[rev-vdW-DF2] Ge2SnC2 (Imm2): electronic DOS in a window of about ±0.2 eV centered on the Fermi energy = 0.232 states/eV per atom
[hybrid DFT (HSE06)] MgTiAg4 (Cmmm), uniaxial [100] strain of -0.75%: electronic DOS in a window of about ±0.2 eV centered on the Fermi energy = 0.320 states/eV per atom, strain energy per atom = 0.503 meV per atom, uniaxial stress (tension positive) = -1.243 GPa
[DFT (r2SCAN)] Nb3Ni4 (I4/mmm), -1.5% biaxial strain parallel to (110): electronic DOS in a window of about ±0.2 eV centered on the Fermi energy = 0.610 states/eV per atom, strain energy per atom = 7.828 meV per atom, average in-plane stress (σxx + σyy)/2 (tensile > 0) = -5.781 GPa
[r²SCAN+rVV10] TiPdAu (I4mm): electronic DOS in a window of about ±0.2 eV centered on the Fermi energy = 0.460 states/eV per atom, average band velocity magnitude at EF = 4.074 10⁵ m/s
[DFT (PBEsol)] Hf2FeIr2NiAl2 (P-4m2): electronic DOS in a window of about ±0.2 eV centered on the Fermi energy = 0.481 states/eV per atom, spin polarization near EF = 25.36 %, GH = 68.66 GPa, Young's modulus (Voigt–Reuss–Hill average) = 185.7 GPa, elastic constant C11 = 320.6 GPa, elastic constant C12 = 121.3 GPa
[hybrid DFT (HSE06)] La2Au4Zn2AlGa (C222), shear strain of +5.4% between the [100] and [010] directions (remark: doubtful: the k-mesh, or the interpolation on it, may be too coarse): electronic DOS in a window of about ±0.2 eV centered on the Fermi energy = 0.543 states/eV per atom
[BLYP] Y4Ir3Au (P4/mmm), uniaxial [100] strain of +2% (remark: doubtful): electronic DOS in a window of about ±0.2 eV centered on the Fermi energy = 0.481 states/eV per atom
[DFT (LDA)] Mn2B (dimanganese boride) (I4/mcm), pressurized to 8 GPa: electronic DOS in a window of about ±0.2 eV centered on the Fermi energy = 0.788 states/eV per atom